Q: What does HSE give for NO2 (Pnma)?
A: The computed band gap is 3.03 eV.

Task: estimate the r²SCAN result for MnCo2CuAl4 (Cmmm).
Answer: B0 128 GPa

Q: What does r²SCAN give for tetragonal nickel palladium thallium hydride (NiPd11Tl4H3) (P4/mmm, no. 123)?
A: The net spin moment is 0.00 μB/atom.

Task: estimate the r²SCAN result for MgB3N3Se (P-3).
Answer: formation energy from the elements -1.37 eV per atom

Task: estimate the r²SCAN result for tetragonal iron aluminum silicide (FeAlSi) (P4mm, no. 99).
Answer: mean atomic volume 13.6 Å^3/atom

Task: estimate the r²SCAN result for tetragonal aluminum rhodium oxide (Al2RhO5) (P4/mmm, no. 123).
Answer: density ρ 4.46 g cm⁻³, decomposition energy (negative if stable) 283 meV atom⁻¹, E_coh per atom 5.50 eV per atom and density of states at the Fermi energy 0.10 per eV per atom

Q: What does G0W0@HSE06 with spin-orbit coupling give for La2SnS (R-3m) (start: HSE06)?
A: The classification margin from one-shot GW is 0.12 eV.

Q: What does r²SCAN give for triclinic magnesium manganese ruthenium nitride (Mg2MnRuN4) (P-1, no. 2)?
A: The highest magnetic moment on any atom is 2.57 μ_B, the magnetic polarization J is 0.00 T, the magnitude of the spin polarization at the Fermi level is 0.00 % and the energy change from FM to the most stable non-FM ordering is -17 meV per magnetic atom.

Task: estimate the r²SCAN result for monoclinic Cr2CN (C2/m, no. 12).
Answer: density ρ 6.08 g cm⁻³, E_coh per atom 5.13 eV per atom and density of states at the Fermi energy 0.647 per eV per atom

Task: estimate the r²SCAN result for tetragonal zirconium manganese gallium germanide (ZrMn2GaGe) (I4mm, no. 107).
Answer: decomposition energy (negative if stable) 133 meV atom⁻¹ and density of states at the Fermi energy 0.50 per eV per atom

Q: What does r²SCAN give for hexagonal vanadium cobalt gallium germanide (V3Co3GaGe2) (P-62m, no. 189)?
A: The B0 is 167 GPa.

Task: estimate the r²SCAN result for monoclinic Sr2MnOS3 (P21, no. 4).
Answer: computed band gap 2.30 eV

Task: estimate the r²SCAN result for cubic ScRe3Fe8Be4 intermetallic (Pm-3m, no. 221).
Answer: modulus of elasticity in shear 78 GPa and elastic modulus 200 GPa

Task: estimate the r²SCAN result for trigonal HfCuAsSe (P3m1, no. 156).
Answer: computed band gap 0.18 eV

Q: What does r2SCAN+U+rVV10 give for high-temperature clinopyroxene LiCrSi2O6?
A: The B0 is 137 GPa.

Q: What does r²SCAN give for tetragonal LiCo2Ga intermetallic (I4/mmm, no. 139)?
A: The formation energy from the elements is -0.04 eV per atom.

Q: What does r2SCAN+rVV10 give for CaY2Po4 (Cmcm)?
A: The B0 is 41 GPa.

Q: What does r2SCAN+rVV10 give for the (101) surface of BaAgCuSiSe4 (I-4) (remark: perhaps lowered by a distortion)?
A: The surface energy γ is 0.57 J/m².

Task: estimate the r2SCAN+rVV10 result for trigonal yttrium oxytelluride (P-3m1, no. 164).
Answer: net spin moment 0.00 μB/atom

Task: estimate the r2SCAN+U result for monoclinic calcium iron scandium oxide (CaFeScO4) (P21/c, no. 14).
Answer: net spin moment 0.00 μB/atom

Task: estimate the r2SCAN+rVV10 result for triclinic CuAuO(SeO3) (P-1, no. 2).
Answer: formation energy from the elements -0.58 eV per atom

Q: What does r2SCAN+rVV10 give for orthorhombic selenious anhydride (Cccm, no. 66)?
A: The net spin moment is 0.00 μB/atom.

Task: estimate the r²SCAN result for ZnNbN (Pm).
Answer: formation energy from the elements -0.86 eV per atom

Task: estimate the r²SCAN result for orthorhombic molybdenum nitride (Mo3N4) (Pbcn, no. 60).
Answer: highest magnetic moment on any atom 0.82 μ_B, magnetic polarization J 0.00 T and magnitude of the spin polarization at the Fermi level 0.00 %